Calculated properties

amorphous 10:1:1 indium-gallium-zinc oxide, In atom (bonded to 5 O; 3.51 Å from the defect) (the higher in shift of 2 such) at interstitial H (charge +1; as a hydroxyl; nearest metals In at 2.5 Å, In at 2.7 Å, Zn at 2.7 Å, In at 2.9 Å and In at 3.1 Å) / r²SCAN (remark: not checked against measurements; a learned potential made the glass; without the cell's charged background, about 0.2 eV higher per unit of positive charge; with the core hole its sign may differ) / initial-state In 1s binding energy relative to the average for indium in the defect-free film 0.16 eV / ΔE_B(In 1s, initial state) with respect to the same site in the defect-free cell 0.09 eV
amorphous InGaZnO4 of low density (5.53 g/cm³), In atom (bonded to 6 O; 2.72 Å from the defect) at an O vacancy holding two H (charge +2; as one H on metal and a hydroxyl; the missing O was bonded to 1 In and 2 Ga; nearest metals Ga at 1.7 Å, In at 2.2 Å, Ga at 2.5 Å, Zn at 3.0 Å and Ga at 3.5 Å) / r²SCAN (remark: not checked against measurements; a learned potential made the glass; without the cell's charged background, about 0.2 eV higher per unit of positive charge; with the core hole its sign may differ) / initial-state In 1s binding energy relative to the average for indium in the defect-free film 0.25 eV / ΔE_B(In 1s, initial state) with respect to the same site in the defect-free cell 0.20 eV
amorphous In-Ga-Zn oxide (In:Ga:Zn = 1:2:1), In atom (bonded to 5 O; 2.94 Å from the defect) at an O vacancy (charge +2; the missing O was bonded to 2 In and 1 Ga; nearest metals Ga at 2.0 Å, In at 2.0 Å, In at 2.9 Å, In at 3.4 Å and Ga at 3.5 Å) / r²SCAN (remark: not checked against measurements; a learned potential made the glass; includes a lasting rearrangement of the glass; without the cell's charged background, about 0.2 eV higher per unit of positive charge; with the core hole its sign may differ) / initial-state In 1s binding energy relative to the average for indium in the defect-free film -0.19 eV / ΔE_B(In 1s, initial state) with respect to the same site in the defect-free cell -0.13 eV
amorphous In-Ga-Zn oxide (In:Ga:Zn = 3:1:2), In atom (bonded to 5 O; 3.82 Å from the defect) at an O vacancy holding one H (charge +1; as H on metal; the missing O was bonded to 3 In; nearest metals In at 2.0 Å, In at 2.0 Å, In at 2.2 Å, Ga at 3.5 Å and Zn at 3.7 Å) / r²SCAN (remark: not checked against measurements; a learned potential made the glass; without the cell's charged background, about 0.2 eV higher per unit of positive charge; with the core hole its sign may differ) / initial-state In 1s binding energy relative to the average for indium in the defect-free film -0.21 eV / ΔE_B(In 1s, initial state) with respect to the same site in the defect-free cell 0.09 eV
amorphous 1:1:2 indium-gallium-zinc oxide, In atom (neighbours O at 2.14, 2.22, 2.27, 2.37 and 2.45 Å; H at 1.81 Å; nearest metal Zn at 3.09 Å; 1.81 Å from the defect) at an O vacancy holding one H (charge -1; as H on metal; the missing O was bonded to 2 In and 2 Zn; nearest metals Zn at 1.6 Å, In at 1.9 Å, Zn at 2.3 Å, In at 2.8 Å and Zn at 3.5 Å) / r²SCAN (remark: not checked against measurements; a learned potential made the glass; metals trap two of the electrons, and in HSE06 such forms are almost never as stable as charge +1; without the cell's charged background, about 0.2 eV higher per unit of positive charge; with the core hole its sign may differ) / initial-state In 1s binding energy relative to the average for indium in the defect-free film 0.50 eV / ΔE_B(In 1s, initial state) with respect to the same site in the defect-free cell 0.35 eV
amorphous 3:2:1 indium-gallium-zinc oxide, In atom (neighbours O at 2.08, 2.16, 2.18, 2.18 and 2.28 Å; H at 1.94 Å; nearest metal Ga at 3.09 Å; 1.94 Å from the defect) at an O vacancy holding one H (charge -1; as H on metal; the missing O was bonded to 3 In and 1 Ga; nearest metals Ga at 2.0 Å, In at 2.3 Å, In at 2.3 Å, In at 2.8 Å and Zn at 3.5 Å) / r²SCAN (remark: not checked against measurements; a learned potential made the glass; it may ionize in a larger cell; metals trap two of the electrons, and in HSE06 such forms are almost never as stable as charge +1; includes a lasting rearrangement of the glass; without the cell's charged background, about 0.2 eV higher per unit of positive charge; with the core hole its sign may differ) / initial-state In 1s binding energy relative to the average for indium in the defect-free film -0.11 eV / ΔE_B(In 1s, initial state) with respect to the same site in the defect-free cell -0.01 eV
amorphous In-Ga-Zn oxide (In:Ga:Zn = 4:1:1), In atom (bonded to 5 O and 1 H; to 6 O without the defect; 2.07 Å from the defect) at an O vacancy holding two H (charge +2; as one H on metal and a hydroxyl; the missing O was bonded to 3 In and 1 Zn; nearest metals Zn at 1.9 Å, In at 2.1 Å, In at 2.2 Å, In at 2.4 Å and In at 3.6 Å) / r²SCAN (remark: not checked against measurements; a learned potential made the glass; without the cell's charged background, about 0.2 eV higher per unit of positive charge; with the core hole its sign may differ) / initial-state In 1s binding energy relative to the average for indium in the defect-free film -0.32 eV / ΔE_B(In 1s, initial state) with respect to the same site in the defect-free cell 0.48 eV
amorphous In-Zn mixed oxide with a molar In-to-Zn ratio of 1:1, In atom (bonded to 5 O; to 4 O without the defect; 2.88 Å from the defect) at interstitial H (charge -1; as a hydroxyl; nearest metals In at 2.6 Å, Zn at 2.6 Å, In at 2.6 Å, Zn at 2.7 Å and In at 2.9 Å) / r²SCAN (remark: not checked against measurements; a learned potential made the glass; it may ionize in a larger cell; metals trap two of the electrons, and in HSE06 such forms are almost never as stable as charge +1; without the cell's charged background, about 0.2 eV higher per unit of positive charge; with the core hole its sign may differ) / initial-state In 1s binding energy relative to the average for indium in the defect-free film 0.33 eV / ΔE_B(In 1s, initial state) with respect to the same site in the defect-free cell 0.00 eV